a Zr$_{2}$ZnIn(110) slab (P4/mmm) (film 8.6 angstroms in thickness) was studied in HSE, where its density of states within about 0.2 eV of the Fermi level equals 0.785 states/eV per atom.

Within r²SCAN, a neutral missing palladium atom (v$_{Pd}$) (site 1 of 2) in TiFePd$_{4}$ (Cmmm) (36-atom supercell, referenced to the pure elements) (remark: doubtful) is found to have a formation energy of 1.92 eV.